Computed values

crystal, symmetry, method, result
K₂CaInSb₂, "Ibam, #72", r2SCAN+rVV10, real part of the dielectric function at 633 nm 8.0; Im(ε) at 633 nm 8.3
AuCrGeS₃, "Cmcm, #63", r2SCAN shifted to the HSE06 gap, computed energy difference ΔE (absorption onset minus band gap) 0.58 eV; lowest photon energy with direct absorption coefficient α_dir ≥ 10 μm⁻¹ 1.56 eV; direct optical absorption coefficient α at λ = 589 nm 17 per μm; ideal solar conversion efficiency of a 0.5 micron thick PV cell without phonon-assisted absorption 15.1 %
K₂YPuTe₄, "P2/m, #10", r2SCAN+rVV10, closest Y–Te contact distance 3.10 Å; closest Pu–Te contact distance 3.15 Å; closest K–Te contact distance 3.47 Å
Ca₂CuUS₅, "Cmc2₁, #36", r²SCAN, electron band mass 13.00 m_0
Ti₄Pd₃Cu₂, "C2/m, #12", r²SCAN, per-atom electron population of the occupied Ti(3d) states 2.9; mean energy of the filled titanium 3d states measured from the Fermi level -1.74 eV; per-atom electron population of the occupied Pd(4d) states 9.2; mean energy of the filled palladium 4d states measured from the Fermi level -3.76 eV; per-atom electron population of the occupied Cu(3d) states 9.7; mean energy of the filled copper 3d states measured from the Fermi level -3.20 eV
Na₃FePd₂O₆, "P1̄, #2", HSE06, computed direct gap E_g^dir 2.26 eV
ordered Hf₀.₇₅Zr₀.₂₅Ir₃, "P4/mmm, #123", r²SCAN, average volume of hafnium atoms by Bader partitioning 10.8 Å³; average volume of zirconium atoms by Bader partitioning 10.9 Å³; average volume of iridium atoms by Bader partitioning 16.9 Å³
NiIn₂SnTe, "P4/mmm, #123", r2SCAN+rVV10, closest Ni–Sn contact distance 2.45 Å; closest Ni–In contact distance 2.51 Å; closest In–Te contact distance 3.51 Å